Calculated properties

## La2CoPt3Ge4 in P-4m2, ferromagnetic
DFT-PBEsol results
magnetic moment: 0.11 μB/atom

## LiCuPb2Cl6 in R3
SevenNet-l3i5 (machine-learned potential) results
volume: 27.9 A^3/atom

## Co4Ni3Ga in I4/mmm, at the lattice parameters of Pt4Ni3Ga
MS-PBEl results
density of states N(E) averaged over approximately EF ± 0.2 eV: 0.949 states/eV per atom
spin polarization ratio near the Fermi energy: -59.92 %
maximum local spin moment: 1.798 μB

## TaMoCo4Al2 in P4/mmm, ε_biax = +1.5% in the (001) plane, all other strains zero
MACE-MPA-0 (machine-learned potential) results
E(ε) − E(0): 8.421 meV per atom
mean in-plane stress (negative in compression): 6.783 GPa